DFT results

formula  symmetry  theory  result
SrMn3Ge2  P63/mmc  DFT (r2SCAN)  ⟨ε2^inter⟩ (800–2500 nm) 17
Mn2Ga2Ge  C2/m  DFT (r2SCAN)  nearest-neighbour Mn–Ge distance 2.48 Å; nearest-neighbour Mn–Ga distance 2.54 Å
Ag2SnTeS2  Cmc21  r²SCAN+rVV10  elastic stiffness constant C11 66.7 GPa; elastic stiffness constant C12 40.2 GPa; elastic stiffness constant C13 42.3 GPa; elastic stiffness constant C22 64.0 GPa; elastic stiffness constant C23 42.9 GPa; elastic stiffness constant C33 82.8 GPa
HfZr2Pd9  P4/mmm  DFT (r2SCAN)  real part of the dielectric function at 633 nm 33; Im(ε) at 633 nm 33
RbZn2In2F7  R32  DFT (r2SCAN)  In 5p electron count per atom (filled states) 0.7; occupied In 5p band center relative to the valence band maximum -3.66 eV; F 2p electron count per atom (filled states) 5.7; occupied F 2p band center relative to the valence band maximum -5.41 eV
YbPdGe  Imm2  DFT (r2SCAN)  net spin moment 0.01 μB per atom
Mg2ZnGa3  Cm  DFT (r2SCAN)  Zn 3d partial density of states at the Fermi level per eV per Zn atom 0.009; Ga 4s partial density of states at the Fermi level per eV per Ga atom 0.039; Ga 4p partial density of states at the Fermi level per eV per Ga atom 0.27
CrPt2Au  P4/mmm  DFT (r2SCAN)  DOS at EF with SOC 0.60 per eV per atom
RhPdGaAl  P4mm  DFT (r2SCAN)  Rh 4d partial density of states at the Fermi level per eV per Rh atom 0.48; Pd 4d partial density of states at the Fermi level per eV per Pd atom 0.21; Ga 4s partial density of states at the Fermi level per eV per Ga atom 0.030; Ga 4p partial density of states at the Fermi level per eV per Ga atom 0.24; Al 3p partial density of states at the Fermi level per eV per Al atom 0.20
Ba2Pd2Bi  Immm  r²SCAN+rVV10  Ba 5p electron count per atom (filled states) 6.0; Ba 5p-band center vs. EF (occupied states) -13.75 eV; Pd 4d electron count per atom (filled states) 9.6; Pd 4d-band center vs. EF (occupied states) -2.52 eV; Bi 6s electron count per atom (filled states) 1.8; Bi 6s-band center vs. EF (occupied states) -10.69 eV
Ca3Cu2Si3  Cmcm  DFT (r2SCAN)  Drude plasma frequency 3.16 eV; Fermi-surface rms average of vF 4.30 ×10⁵ m/s; resistivity–mean free path product (ρλ) 22.8 ×10⁻¹⁶ Ω m²; plasma frequency along the direction where it is lowest 1.91 eV; highest plasma frequency ωp in any direction 4.34 eV; product of resistivity and electron mean free path along the most favourable axis 13.8 ×10⁻¹⁶ Ω m²
Cs3PbCo2F9  P-3m1  r²SCAN+U  average volume per atom 17.2 A^3/atom
Ca2Pt3Al4Si  P-4m2  DFT (r2SCAN)  ⟨q_Bader⟩(Ca) 1.43 e; ⟨q_Bader⟩(Pt) -2.95 e; ⟨q_Bader⟩(Al) 1.82 e; ⟨q_Bader⟩(Si) -1.28 e
ScCuGe  P-62m  DFT (r2SCAN)  bulk resistivity times mean free path along the axis where the product is largest 81.2 ×10⁻¹⁶ Ω m²
K3NaIn2Br6  C2/m  DFT (r2SCAN)  r²SCAN bandgap excluding SOC 3.13 eV
CaAl2Si2-type BaCd2As2  -  r²SCAN+rVV10  Vzz at the As nucleus -2.06 ×10²¹ V/m²; η of the EFG at As 0.00; As quadrupolar coupling magnitude 15.5 MHz; As NQR frequency ν_NQR (highest line) 7.73 MHz